compound, symmetry, case, functional, remark, result
Ba₂MgPtO₆, No. 225, "substitutional Sn on the Mg site (SnMg), 1 in every 4 substituted", PET-OMat-S (machine-learned potential), -, substitution energy E_sub 1.24 eV
Ca₂MgAg₃, No. 164, "substitutional Na on the Ca site (NaCa) (site 2 of 3), 1 in every 12 substituted", MACE-MPA-0 (machine-learned potential), -, substitution energy E_sub 0.81 eV
Zn₃NiO₄, No. 65, -, r²SCANh, not the ground state, volume 9.5 Å3/atom
TaW₃S₃Se₅, No. 156, "neutral Ta on the W site (TaW) (next to 6 Se), 36-atom simulation cell", r²SCAN+D3(BJ), -, electronic density of states near the Fermi level (within about 0.4 eV) 0.279 states/eV per atom
Zr₃TaS₈, No. 166, "two-dimensional (2D) nanosheet, layer number N = 1", GGA-PBEsol, -, electronic density of states near the Fermi level (within about 0.2 eV) 0.399 states/eV per atom
Zr3PtNi2Zn3, P-62m, -, SevenNet-0 (machine-learned potential), -, G_Hill 21.69 GPa; Young's modulus (Voigt–Reuss–Hill average) 61.87 GPa; c11 171.5 GPa; c12 132.9 GPa; c13 128.8 GPa; c33 146.7 GPa
ScRh₂Si₂(100) slab, No. 139, thickness t = 5.9 Å, GGA-PBEsol, -, calculated band gap 0.00 eV
Ba₂ZnIn₃Ga₄, No. 115, "neutral vacancy on the Ga sublattice (VGa) (site 1 of 3), 30-atom simulation cell", GGA-PBEsol, -, electronic density of states near the Fermi level (within about 0.4 eV) 0.364 states/eV per atom